[PBE+D3(BJ)] Ga4TeSe2S (P3m1), neutral tellurium antisite on the selenium site (site 1 of 2), 32-atom cell, from the pure elements (remark: doubtful): formation energy = 0.61 eV